Calculated properties

[BEEF-vdW on rev-vdW-DF2 geometries] uncoated AlN(10-10) substrate, ordered monolayer of the carboxylic acid C13H10O2 (R-COOH → RCOO* + H*, R = biphenyl-4-yl, H* on a surface anion) (remark: this kind of calculation missed its lab check): grafting density σ with minimum energy per molecule (σ = 2.59, 3.24 or 4.32) = 3.24 molecules/nm²
[BEEF-vdW on rev-vdW-DF2 geometries] bare TiN(100), ordered monolayer of the phosphonic acid C6H2F5O3P (R-PO(OH)2 → RPO3H* + ½ H2, R = pentafluorophenyl) (remark: this kind of calculation missed its lab check): grafting density σ with minimum energy per molecule (σ = 2.8, 3.2 or 3.74) = 3.20 molecules/nm²
[BEEF-vdW on rev-vdW-DF2 geometries] adsorbate-free Au(111) surface, ordered monolayer of the phosphonic acid C10H6F17O3P (R-PO(OH)2 → RPO3* + H2, R = 1H,1H,2H,2H-perfluorodecyl) (remark: this kind of calculation missed its lab check; without the herringbone reconstruction): grafting density σ with minimum energy per molecule (σ = 2.29, 2.75 or 3.43) = 3.43 molecules/nm²
[r²SCAN+rVV10 on rev-vdW-DF2 geometries] adsorbate-free Ta(110) surface, ordered monolayer of the alkyne C10H18 (R-C≡CH → RCC* + ½ H2, R = octyl) (remark: this kind of calculation missed its lab check): grafting density σ with minimum energy per molecule (σ = 3.72, 4.35 or 5.21) = 3.72 molecules/nm²
[optB88-vdW on rev-vdW-DF2 geometries] bare ZnO(10-10) in the wurtzite structure, ordered monolayer of the carboxylic acid C7H6O2 (R-COOH → RCOO* + H*, R = phenyl, H* on a surface anion) (remark: this kind of calculation missed its lab check): grafting density σ with minimum energy per molecule (σ = 2.39, 2.98 or 3.98) = 2.98 molecules/nm²
[rev-vdW-DF2] adsorbate-free Pt(111) surface, ordered monolayer of the amine C18H39N (R-NH2 → RNH2*, R = octadecyl) (remark: this kind of calculation missed its lab check): grafting density σ with minimum energy per molecule (σ = 3.75, 4.28 or 5) = 3.75 molecules/nm²
[BEEF-vdW on rev-vdW-DF2 geometries] uncoated NiAl(110) substrate, ordered monolayer of the thiol C7H8S (R-SH → RS* + ½ H2, R = benzyl) (remark: this kind of calculation missed its lab check): optimal packing density in terms of energy per molecule, comparing 3.46 and 4.33 = 3.46 molecules/nm²
[r²SCAN+rVV10 on rev-vdW-DF2 geometries] uncoated RuAl(110) substrate, ordered monolayer of the amine C10H6F17N (R-NH2 → RNH2*, R = 1H,1H,2H,2H-perfluorodecyl) (remark: this kind of calculation missed its lab check; r2SCAN+rVV10's magnetism here may be an artefact): grafting density σ with minimum energy per molecule (σ = 2.28, 2.66 or 3.19) = 2.28 molecules/nm²
[BEEF-vdW on rev-vdW-DF2 geometries] uncoated GaN(10-10) substrate, ordered monolayer of the carboxylic acid C11H5F17O2 (R-COOH → RCOO* + H*, R = 1H,1H,2H,2H-perfluorodecyl, H* on a surface anion) (remark: this kind of calculation missed its lab check): grafting density σ with minimum energy per molecule (σ = 2.03, 2.43 or 3.04) = 3.04 molecules/nm²
[rev-vdW-DF2] adsorbate-free Mo(110) surface, ordered monolayer of the thiol C11H25NS (R-SH → RS* + ½ H2, R = 11-aminoundecyl) (remark: this kind of calculation missed its lab check): grafting density σ with minimum energy per molecule (σ = 3.58, 4.09 or 4.77) = 3.58 molecules/nm²
[r²SCAN+rVV10 on rev-vdW-DF2 geometries] adsorbate-free W(110) surface, ordered monolayer of the carboxylic acid C7H5F9O2 (R-COOH → RCOO* + ½ H2, R = 1H,1H,2H,2H-perfluorohexyl) (remark: this kind of calculation missed its lab check; at one density or more, a carboxylate has bent over, and binds through its carbon too): grafting density σ with minimum energy per molecule (σ = 2.36, 2.83 or 3.54) = 2.36 molecules/nm²
[BEEF-vdW on rev-vdW-DF2 geometries] H-passivated Ge(111) surface with one H per top-layer Ge, ordered monolayer of the alkyne C8H6 (Ge-H* + R-C≡CH → Ge-CH=CHR*, R = phenyl) (remark: this kind of calculation missed its lab check): optimal packing density in terms of energy per molecule, comparing 3.61 and 4.81 = 3.61 molecules/nm²